First-principles data

[r2SCAN with HSE06 band edges] monoclinic AuInS (#14), In-on-S antisite (InS) (remark: further charges may be stable): (0/-1) charge transition level above the VBM = 1.12 eV, (0/-1) charge transition level below the CBM = 0.26 eV
[HSE06] 2H-tungsten(IV) sulfide, interstitial H (H_i): (+1/0) charge transition level above the VBM = 1.14 eV, (+1/0) charge transition level below the CBM = 0.52 eV